DFT results

Crystal, Space group, System, Theory, Result
GeSi8C, R3m, at 8 GPa, r²SCAN, a-axis lattice constant 3.635 Å; c-axis length 45.08 Å; density 2.987 g/cm^3; ⟨d_NN⟩ 2.180 Å; minimum distance from C to its nearest neighbors 1.889 Å; distance from C to its farthest first-shell neighbor 1.889 Å
hexagonal titanium ruthenium aluminum carbide Ti4RuAlC2, #187, on the lattice of Zr4RuAlC2, r²SCAN, electronic density of states near the Fermi level (within about 0.2 eV) 0.690 states/eV per atom